Computed values

beta-Ga2O3 [C2/m], Ca on Ga's site next to Cl on O's site, charge 0, on the Ga site with 6 O at 1.94 to 2.07 Å and the O site with 3 Ga at 1.84 to 1.94 Å, atom: Cl with 2 Ga at 2.24 to 2.39 Å, 1 Ca at 2.55 Å and 3 O at 2.74 to 2.85 Å, part of the defect
functional: HSE06 ΔSCF on r2SCAN geometries
remark: such values missed their lab check, which had only other elements
Cl 2p binding energy minus that of chlorine substituting for oxygen in charge state +1: -0.49 eV

4H-silicon carbide [P6_3mc, hexagonal], defect pair of carbon-site chlorine and silicon-site gallium (Cl_C–Ga_Si), 4H polytype, charge -2, on the C site with 4 Si at 1.88 to 1.90 Å and the Si site with 4 C at 1.88 to 1.89 Å, atom: Cl with 3 Si at 2.13 to 2.60 Å and 1 Ga at 2.30 Å, part of the defect
functional: r2SCAN ΔSCF
remark: such values missed their lab check, which had only other elements
Cl 2p binding energy minus that of chlorine substituting for carbon in charge state +3: -3.20 eV
initial-state contribution to the Cl 2p core-level shift relative to substitutional Cl on the C site in charge state +3: -3.32 eV
final-state component of the Cl 2p CLS (vs. Cl_C with q = +3): 0.12 eV

cubic Cu2O (dicopper oxide) [Pn-3m, cubic], defect pair of oxygen-site chlorine and a copper vacancy (Cl_O–V_Cu), charge 0, atom: Cl with 3 Cu at 2.15 Å, part of the defect
functional: HSE06 ΔSCF on r2SCAN geometries
remark: such values missed their lab check, which had only other elements
Cl 2p binding energy minus that of chlorine substituting for oxygen in charge state +1: -1.69 eV

monoclinic ZrO2 [P21/c], Cl on O's site next to F on O's site, charge 0, on the O site with 3 Zr at 2.05 to 2.16 Å, atom: Cl with 4 Zr at 2.46 to 3.13 Å, 1 F at 2.59 Å and 8 O at 2.72 to 3.06 Å, part of the defect
functional: PBEsol ΔSCF on r2SCAN geometries
remark: such values missed their lab check, which had only other elements
Cl 2p binding energy minus that of chlorine substituting for oxygen in charge state +1: -0.30 eV